When CdZnSnSe4 (I-4) is calculated with PET-MAD-S 1.6 (machine-learned potential), the lowest optical phonon frequency at Γ (imaginary shown as negative) is 60.55 cm⁻¹. We ran Tersoff (force field) on hexagonal-diamond Ge and found that its lowest optical phonon frequency at Γ (imaginary shown as negative) is 110.9 cm⁻¹. When rhombohedral intermetallic PtAgCu3 (R3m, rhombohedral) is calculated with MACE-MPA-0 (machine-learned potential), the lowest optical phonon frequency at Γ (imaginary shown as negative) is 46.42 cm⁻¹. When BaAuIn3 (I4mm) (-1% biaxial strain in the (110) plane) is calculated with r²SCAN, the lowest optical phonon frequency at Γ (imaginary shown as negative) is 43.98 cm⁻¹. We ran r²SCAN on tetragonal intermetallic TaRh (P4/mmm, tetragonal) and found that its lowest optical phonon frequency at Γ (imaginary shown as negative) is 137.5 cm⁻¹. We ran r²SCAN+D3(BJ) on Re3SnS6Se2 (P3m1) and found that its lowest optical phonon frequency at Γ (imaginary shown as negative) is 14.40 cm⁻¹. When monoclinic Cd3AsClI2 (Pm, monoclinic) (using the Cd3SbClI2 cell parameters) is calculated with HSE12s, the lowest optical phonon frequency at Γ (imaginary shown as negative) is 15.94 cm⁻¹. We ran optB88-vdW on In2TeSe (Cm) (+3% uniaxial strain along [010]) (remark: doubtful: it relaxed to a cell whose proportions differ from the given one's by over 8%) and found that its lowest optical phonon frequency at Γ (imaginary shown as negative) is 46.24 cm⁻¹. When hexagonal WSi2 ((10-10) biaxial strain, ε = -1%) is calculated with GGA-PBEsol, the lowest optical phonon frequency at Γ (imaginary shown as negative) is 157.1 cm⁻¹. When tetragonal hafnium tantalum silicide (HfTaSi2) (P4/mmm, tetragonal) is calculated with GGA-PBEsol, the lowest optical phonon frequency at Γ (imaginary shown as negative) is 133.9 cm⁻¹. We ran EAM (force field) on orthorhombic intermetallic Pt4AgTiCu4 (Pmmm, orthorhombic) (pressure: 20 GPa) and found that its lowest optical phonon frequency at Γ (imaginary shown as negative) is 34.42 cm⁻¹. When shandite-type Ni3In2Se2 ((11-20) biaxial strain, ε∥ = -2.25%, ε⊥ = 0) is calculated with GGA-PBEsol, the lowest optical phonon frequency at Γ (imaginary shown as negative) is 88.18 cm⁻¹. When tetragonal ordered GaP0.8Sb0.2 (I-4m2, tetragonal) (using the In5P4Sb cell parameters) is calculated with GGA-PBEsol, the lowest optical phonon frequency at Γ (imaginary shown as negative) is 53.54 cm⁻¹. When Cr2Sn (I4/mmm) is calculated with r²SCAN, the lowest optical phonon frequency at Γ (imaginary shown as negative) is 180.4 cm⁻¹. We ran GGA-PBEsol on LaCoGa5 (P4/mmm) and found that its lowest optical phonon frequency at Γ (imaginary shown as negative) is 62.09 cm⁻¹. When TaWB (Cmcm) is calculated with HSE, the lowest optical phonon frequency at Γ (imaginary shown as negative) is 131.5 cm⁻¹. When tetragonal intermetallic WPtNi2 (I-4m2, tetragonal) is calculated with GGA-PBEsol, the lowest optical phonon frequency at Γ (imaginary shown as negative) is 144.5 cm⁻¹. When Ni5PTe2 (I4/mmm) is calculated with r²SCAN+rVV10, the lowest optical phonon frequency at Γ (imaginary shown as negative) is 72.61 cm⁻¹. When AuCu2Zn (I-4m2) is calculated with GGA-PBEsol, the lowest optical phonon frequency at Γ (imaginary shown as negative) is 97.37 cm⁻¹, the phonon contribution to the basal-plane electrical resistivity at room temperature is 4.403 uOhm cm, the phonon resistivity ρph parallel to c at room temperature is 3.662 uOhm cm, the EPC constant λ is 0.248 and the electronic MFP λe (T = 300 K) is 19.52 nm. When monoclinic LaCN2I (P21/m, monoclinic) is calculated with r²SCAN, the lowest optical phonon frequency at Γ (imaginary shown as negative) is 75.16 cm⁻¹, the mean electronic dielectric constant ε∞ is 5.378 and the direction-averaged n(0) is 2.319. When orthorhombic ordered InAs0.75Sb0.25 (Pmm2, orthorhombic) is calculated with LDA, the lowest optical phonon frequency at Γ (imaginary shown as negative) is 40.45 cm⁻¹. We ran GGA-PBEsol on trigonal intermetallic Li5Zn4 (P-3m1, trigonal) and found that its lowest optical phonon frequency at Γ (imaginary shown as negative) is 75.01 cm⁻¹, its phonon contribution to the basal-plane electrical resistivity at room temperature is 9.637 uOhm cm, its phonon resistivity ρph parallel to c at room temperature is 15.64 uOhm cm, its EPC constant λ is 0.455 and its electronic MFP λe (T = 300 K) is 9.183 nm. We ran rVV10 on tetragonal AuH4WNS4 (I-4, tetragonal) (using the AgH4WNS4 cell parameters) and found that its lowest optical phonon frequency at Γ (imaginary shown as negative) is -174.8 cm⁻¹. We ran r²SCAN on Mg2PN3 (Cmc21) (+2% biaxial strain in the (100) plane) and found that its lowest optical phonon frequency at Γ (imaginary shown as negative) is 232.2 cm⁻¹, its lattice thermal conductivity (κxx + κyy + κzz)/3 at room temperature is 25.77 W/m·K and its average lattice thermal conductivity of the isotopically pure crystal at room temperature is 26.41 W/m·K.